## AlAu₂Pr (Pnma, orthorhombic)
DFT-r2SCAN results
density: 10.69 g/cm³
energy above competing phases: 11 meV/atom
states at Fermi level: 0.44 per eV per atom

## CaCoLaNbO₆ (Pc, monoclinic)
DFT-r2SCAN results
density: 5.75 g/cm³
energy above competing phases: 12 meV/atom
cohesive energy: 6.36 eV/atom

## Mg3Cd (P63/mmc)
r²SCAN+rVV10 results
density: 3.65 g/cm³
energy above competing phases: -8 meV/atom
cohesive energy: 1.77 eV/atom
states at Fermi level: 0.28 per eV per atom

## As₃CsO₁₂Sn₂ (R3̄c, rhombohedral)
DFT-r2SCAN results
density: 4.69 g/cm³
energy above competing phases: -7 meV/atom
cohesive energy: 4.37 eV/atom

## LaGaTe2 (R-3m)
r²SCAN+rVV10 results
density: 5.68 g/cm³
energy above competing phases: 156 meV/atom
cohesive energy: 4.19 eV/atom

## Pt₂Sc₇Te₂ (Imm2, orthorhombic)
r²SCAN+rVV10 results
density: 6.52 g/cm³
energy above competing phases: 2 meV/atom
cohesive energy: 5.31 eV/atom
states at Fermi level: 0.74 per eV per atom

## Ta3Ga2 (P4/mbm)
DFT-r2SCAN results
density: 13.80 g/cm³
energy above competing phases: -41 meV/atom
cohesive energy: 6.27 eV/atom
states at Fermi level: 0.29 per eV per atom

## AlB2-type thorium disilicide
DFT-r2SCAN results
density: 7.81 g/cm³
energy above competing phases: -30 meV/atom
cohesive energy: 5.72 eV/atom
states at Fermi level: 0.43 per eV per atom
measured: density 7.78 g/cm³ (β, hexagonal, theoretical (X-ray) density)

## Al2SeS2 (Cc)
r²SCAN+rVV10 results
density: 2.88 g/cm³
cohesive energy: 4.42 eV/atom

## WAl6Ge (P312)
DFT-r2SCAN results
density: 5.56 g/cm³
energy above competing phases: 119 meV/atom
cohesive energy: 4.19 eV/atom
states at Fermi level: 0.27 per eV per atom

## Ba2(O2)F2 (C2/m)
DFT-r2SCAN results
density: 5.29 g/cm³
energy above competing phases: 18 meV/atom
cohesive energy: 5.04 eV/atom

## Ni₂Sc₂Sn (Cmmm, orthorhombic)
DFT-r2SCAN results
density: 6.25 g/cm³
energy above competing phases: 20 meV/atom
cohesive energy: 4.71 eV/atom
states at Fermi level: 0.60 per eV per atom

## hexagonal chromium disilicide
DFT-r2SCAN results
density: 5.17 g/cm³
energy above competing phases: 21 meV/atom
cohesive energy: 4.52 eV/atom
measured: density 5 g/cm³ (hexagonal, theoretical density)

## Cl₃K₂Na (P3̄m1, trigonal)
r²SCAN+rVV10 results
density: 2.11 g/cm³
energy above competing phases: 16 meV/atom
cohesive energy: 3.38 eV/atom

## Fe3Pd4Cu (P4/mmm)
DFT-r2SCAN results
density: 10.03 g/cm³
energy above competing phases: 23 meV/atom
cohesive energy: 4.41 eV/atom
states at Fermi level: 0.59 per eV per atom

## NiIrO4 (Cmmm)
DFT-r2SCAN results
density: 8.59 g/cm³
energy above competing phases: 3 meV/atom
cohesive energy: 4.82 eV/atom
states at Fermi level: 0.26 per eV per atom

## beta-potassium tetrafluoroargentate(II)
DFT-r2SCAN results
density: 3.50 g/cm³
energy above competing phases: 11 meV/atom
cohesive energy: 3.45 eV/atom

## KPZn (P6₃/mmc, hexagonal)
DFT-r2SCAN results
density: 3.10 g/cm³
energy above competing phases: -105 meV/atom
cohesive energy: 2.50 eV/atom

## Rh₈W (I4/mmm, tetragonal)
DFT-r2SCAN results
density: 13.36 g/cm³
energy above competing phases: -15 meV/atom
cohesive energy: 5.87 eV/atom
states at Fermi level: 0.96 per eV per atom

## Fe₂Ni₃ (P4/mmm, tetragonal)
DFT-r2SCAN results
density: 8.67 g/cm³
energy above competing phases: 1 meV/atom
cohesive energy: 4.77 eV/atom
states at Fermi level: 0.55 per eV per atom

## C₂HfNb₂ (C2/c, monoclinic)
DFT-r2SCAN results
density: 9.44 g/cm³
energy above competing phases: 88 meV/atom
cohesive energy: 7.59 eV/atom
states at Fermi level: 0.45 per eV per atom

## CsCl-type CaPd (Pm-3m)
DFT-r2SCAN results
density: 5.66 g/cm³
energy above competing phases: 10 meV/atom
cohesive energy: 3.76 eV/atom
states at Fermi level: 0.32 per eV per atom

## Hf₄O (Cmce, orthorhombic)
DFT-r2SCAN results
density: 13.29 g/cm³
energy above competing phases: 8 meV/atom
cohesive energy: 6.83 eV/atom
states at Fermi level: 0.43 per eV per atom

## Rb3CoBr5 (Pnma)
r²SCAN+U+rVV10 results
density: 3.85 g/cm³
energy above competing phases: -7 meV/atom